Calculated properties

- monoclinic ordered MgSnAs$_{1.5}$P$_{0.5}$ [#5], temperature: 300: Boltzmann equation in PET-MAD, on a structure that the potential relaxed and DFT didn't mean lattice thermal conductivity at 300 K by the Boltzmann equation in a learned potential 12.66 W/(m K), lattice thermal conductivity in its best direction at 300 K by the Boltzmann equation in a learned potential 13.99 W/(m K), lattice thermal conductivity in its worst direction at 300 K by the Boltzmann equation in a learned potential 11.95 W/(m K), ratio of the best direction's lattice thermal conductivity to the worst's at 300 K by the Boltzmann equation in a learned potential 1.17, mean lattice thermal conductivity with one isotope of each element at 300 K by the Boltzmann equation in a learned potential 12.97 W/(m K), mean width of the phonons, as a share of their frequency, at 300 K by the Boltzmann equation in a learned potential 0.80 %